- α-cristobalite SiO2(101) terminated by 4.9 non-geminal single silanol groups per nm², reaction O-Mn(EtCp)* + N2H4 → O-Mn(NHNH2)* + EtCpH (co-reactant's ligand exchange; following O-H* + Mn(EtCp)2 → O-Mn(EtCp)* + EtCpH; the grafted Mn is bonded to one O and one OH of the surface), surface supercell of 1.63 nm²: r2SCAN+rVV10 (remark: not checked against measurements) precursor-state adsorption energy before reaction (negative = bound) -0.99 eV, reaction energy with both reactants and products at infinite separation 0.78 eV, ΔE_rxn from the separated reactants to the adsorbed products, prior to desorption -0.20 eV, product desorption energy 0.97 eV